formula & symmetry & functional & density [g/cm³] & energy above competing phases [meV/atom] & cohesive energy [eV/atom] & states at Fermi level [per eV per atom] \\
\hline
trigonal RbRu$_{2}$O$_{6}$ & P$\bar{3}$1m, trigonal & r2SCAN & 4.40 & 30 & 4.57 & 0.19 \\
monoclinic NiPdAs$_{4}$ & P2$_{1}$/c, monoclinic & r2SCAN+rVV10 & 7.63 & 17 & 3.91 & 0.20 \\